First-principles data

crystal; space group; case; method; remark; result
α-magnesium arsenide; -; vacant Mg site; r2SCAN with HSE06 band edges; -; "unpaired electrons (charge -1) 1; unpaired electrons (charge -2) 0.00"
monoclinic FePS; P2₁/c, #14; F-on-S substitution; r2SCAN with HSE06 band edges; -; "zero phonon line (electron capture at charge +1) 0.65 eV; relaxation energy (electron capture at charge +1) 0.20 eV; mean phonon energy (electron capture at charge +1) 41 meV; lower bound on the Huang Rhys factor (electron capture at charge +1) 5.0; classical barrier to nonradiative capture (electron capture at charge +1) 0.24 eV; emission peak if radiative (electron capture at charge +1) 0.44 eV"
HfSiO4; I41/amd; F on O's site; hybrid DFT (HSE06); the host may rearrange around F_O(-1); "transition level above valence band (+1/-1) 5.47 eV; transition level below conduction band (+1/-1) 1.77 eV"
zincblende zinc(II) selenide; F-43m, #216; complex formed by an In-on-Zn substitution and a Cl-on-Se substitution; DFT (r2SCAN); -; binding energy (positive if they attract) (Cl_Se(+1) + In_Zn(+1) → Cl_Se–In_Zn(+2)) -0.55 eV
(0001)-oriented zirconium tin carbide MAX phase surface; P6₃/mmc, #194; Zr termination above C and, on the other side, Sn termination above Zr; DFT (r2SCAN); -; "mean surface energy 1.94 J/m²; mean tensile surface stress averaged over directions 2.0 N/m"
zincblende gallium antimonide; -; complex formed by a vacant Ga site and a Si-on-Sb substitution; hybrid DFT (HSE06); Si_Sb–v_Ga can rearrange into a lower defect; "net spin moment (charge -1) 1 μB; net spin moment (charge -2) 0 μB; net spin moment (charge -3) 1 μB"
ZrNb3C4; R-3m; (0001) surface, ending in half a plane of Zr over C; DFT (r2SCAN); -; work function 3.23 eV
(1 3 0)-oriented orthorhombic SrYCuSe₂S surface; Cmcm, #63; Cu termination above SrS, from the bulk band edges; hybrid DFT (HSE06); -; ionization potential 4.76 eV
rhombohedral RbSmO₂; R-3m, #166; Zr-on-Sm substitution; r2SCAN with HSE06 band edges; further charges may be stable; "unpaired electrons outside 4f shells (charge +1) 0.00; unpaired electrons outside 4f shells (charge 0) 1"
(1 1 0)-oriented tetragonal MnGaSn surface; I4/mmm, #139; half a plane of Mn termination above GaSn; DFT (r2SCAN); -; moment within spheres of topmost atoms (Mn) 3.92 μB
pyrite-type SiAs2; Pa-3; (201) surface, ending in As over As and 2 Si; DFT (r2SCAN); -; surface energy 0.62 J/m2
alpha-quartz SiO2; P3221; interstitial H next to interstitial H; DFT (r2SCAN); H_i–H_i(+2) is lower with its parts further apart; binding energy (positive if they attract) (H_i(+1) + H_i(+1) → H_i–H_i(+2)) -1.15 eV
(1 1 1)-oriented double perovskite Ba₂YBiO₆ surface; Fm-3m, #225; half a plane of Bi termination above BaO₃; DFT (r2SCAN); -; surface energy 1.67 J/m2
Ca2Ge; Fm-3m; interstitial Li; r2SCAN with HSE06 band edges; -; "transition level above valence band (+1/0) 1.01 eV; transition level below conduction band (+1/0) 0.02 eV"
tetragonal germanium(IV) sulfide; I-42d, #122; electron trapped by its own lattice distortion; DFT (r2SCAN); -; "trapping energy 0.43 eV; level below conduction band 1.48 eV; distortion energy 1.05 eV; hopping barrier 0.30 eV"
NbRh; Pmma; (001) surface, ending in Nb over 2 Rh; DFT (r2SCAN); -; outer atoms move out from slab middle (Nb) -0.21 Å